orthorhombic Cu2MgSiS4 (Pmn21, no. 31), Pd_Si, 1 in every 4 substituted by HSE06 => substitutional energy 3.7 eV
tetragonal Sn2Mg6Sr (P4/mmm, no. 123), Sb_Sn, 1 in every 8 substituted by SevenNet-0 (machine-learned potential) => substitutional energy -0.5 eV
tetragonal Sr8Sb5Te (I-4, no. 82), Ca_Sr (site 1 of 2), 1 in every 16 substituted by HISS => density of states within about 0.4 eV of the Fermi energy 0.488 states/eV per atom
monoclinic K4CsH5 (C2/m, no. 12) by r2SCAN => mean atomic volume 25 Å^3/atom
tetragonal AlCuPt2 (P4/mmm, no. 123), Ca_Pt, 1 in every 16 substituted by r2SCAN => density of states within about 0.4 eV of the Fermi energy 0.242 states/eV per atom
tetragonal NiRuLaAs2(100) (P4/nmm, no. 129), thickness t = 4.2 Å by PET-OMat-S (machine-learned potential) => E_surf 1.0 J/m^2
AlIn2Ga3As2Sb4 (C222) by LDA => density of states within about 0.4 eV of the Fermi energy 0.401 states/eV per atom
monoclinic platinum ditelluride (C2/m, no. 12), sheet, number of layers: 1 by HSE06+D3(BJ) (remark: doubtful: this k-mesh is coarse for a metal) => ionization potential (IP) 5.1 eV